DFT results

crystal & space group & system & theory & result \\
\hline
AuAgCs2Br6 & I4/mmm, #139 & - & r²SCAN+rVV10 & mean atomic volume 33 Å3/atom \\
HfMg2B6 & P6/mmm, #191 & - & r²SCAN+rVV10 & magnetic moment 0.0 μB/atom \\
double perovskite ScCa2SbO6 & - & - & r2SCAN & clamped-ion dielectric permittivity ε(∞) 3.89; min ω_opt(Γ) 115 cm⁻¹; highest zone-centre phonon wavenumber with the longitudinal-optical (LO) correction 752 cm⁻¹; average frequency ω_avg of the polar lattice vibrations 211 cm⁻¹ \\
Sn4Zr5 & P6_3/mcm, #193 & - & r2SCAN & magnetic moment 0.0 μB/atom \\
Yb2SnH2 & I4/mmm & - & r2SCAN & mean atomic volume 18 Å3/atom \\
Ta2BSe2 & R-3m, #166 & - & r²SCAN+rVV10 & formation energy per atom -0.9 eV/atom \\
Rb2PbGeBr6 & P21 & - & HSE06 & computed minimum vertical gap between the valence and conduction bands 3.47 eV \\
BaRaNH & R-3m, #166 & - & r²SCAN+rVV10 & mean atomic volume 24 Å3/atom \\
Zr3BeN4 & R3m, #160 & wavelength: 633, thickness: 10 & r2SCAN & b* value 45; CIELAB chroma 45; flat-surface solar absorptance 44 %; visible light transmission (VLT) at 10 nm film thickness 54 %; spectral width of the hyperbolic region 1.05 eV; difference in reflectivity between polarization directions at a wavelength of 633 nm 17 points \\
PtPo2 & P-3m1, #164 & - & linear response in PBEsol & electron-phonon coupling parameter λel-ph 0.39 \\
Na9H4F5 & Immm, #71 & - & HSE06+D3 & computed minimum vertical gap between the valence and conduction bands 6.32 eV; mass per unit volume 2.34 g/cm³; E_hull (compound itself excluded from the hull) 6 meV/atom \\
PbCsH3 & Pm-3m, #221 & - & r²SCAN+rVV10 & formation energy per atom 0.0 eV/atom \\
Zn2Ge2As3P & Fmm2 & - & r²SCAN+D4 & mean atomic volume 22 Å3/atom \\
CaBaGe & Pnma, #62 & - & r2SCAN & mean atomic volume 33 Å3/atom \\
Al2ZnSe4 & I-4, #82 & - & r2SCAN & total (electronic + ionic) dielectric constant 8 \\
Y2Lu3Ge3 & P6_3/mcm, #193 & - & a learned potential, on a structure that the potential relaxed and DFT didn't & volume after relaxation with a machine-learning interatomic potential instead of DFT 23.55 Å3/atom; energy of formation ΔEf from a machine-learned interatomic potential at the geometry optimized with that potential rather than DFT -0.870 eV/atom; energy relative to competing phases from a machine-learning potential, on a geometry optimized with the potential but not with DFT 17 meV/atom \\